Simulation summary

## SrTa2As2O11 (space group Cm), on the lattice of SrTa2V2O11
DFT-PBEsol results
electron band mass: 0.60 m_e

## Co$_2$Te (space group Cmcm)
rev-vdW-DF2 results
unit-cell parameter a: 3.588 Å
lattice parameter b: 16.01 Å
lattice parameter c: 3.620 Å
density ρ: 7.842 g/cm3
mean nearest-neighbour distance: 2.429 Å

## SnZrSr$_2$O$_6$ (space group P4/mmm)
evGW0@r²SCAN results
threshold energy for strong absorption (10 per micrometer): 6.485 eV
power reflection coefficient at 589 nm: 9.619 %
n at 589 nm: 1.899
k (589 nm): 0.000
n at 193 nm: 2.381
k (193 nm): 0.142

## HfFeMnGe$_2$ (space group I-4m2)
PET-OMat-S (machine-learned potential) results
minimum optical phonon frequency ω$_{min}$ at the Γ point (imaginary modes negative): 91.59 cm^-1

## Ge$_4$Sb$_2$S$_7$ (space group R-3m), -3% uniaxial strain along [1-100]
rev-vdW-DF2 results
strain energy per atom: 5.638 meV per atom
axial stress under uniaxial loading (tensile positive): -2.711 GPa

## Rb2CdSnTe4 (space group I-42m)
DFT-r2SCAN results
hole effective mass (harmonic mean over directions): 0.761 m_e
Hill-averaged shear modulus G$_H$: 10.29 GPa
aggregate Young's modulus Y (VRH): 25.78 GPa
second-order elastic constant C$_{11}$: 29.21 GPa
second-order elastic constant C$_{12}$: 10.46 GPa

## ZrPt6Ag (space group Cmmm), P4/mmm order
DFT-PBEsol results
D(E) averaged from about 0.4 eV below to about 0.4 eV above E$_F$: 0.777 states/eV per atom

## BaSrCa$_4$P$_2$Bi$_2$ (space group I4mm)
MS2 results
volume: 36 Å³ per atom

## Bi$_2$CdK$_2$Rb$_2$ (space group R-3m), -1% biaxial strain in the (10-10) plane
DFT-r2SCAN results
electron band mass: 0.20 m_e

## In$_3$Cu$_8$Ag (space group R3m)
PET-OMat-S (machine-learned potential) results
enthalpy of formation: 0.0 eV atom⁻¹

## MoWP2Sb2 (space group Cm), +2.4% equibiaxial strain in (001)
MACE-MPA-0 (machine-learned potential) results
volume: 18 Å³ per atom

## Co$_4$UB (space group P6/mmm)
DFT-PBEsol results
remark: doubtful
unit-cell parameter a: 4.799 Å
lattice parameter c: 6.851 Å
density ρ: 11.78 g/cm3
mean nearest-neighbour distance: 2.203 Å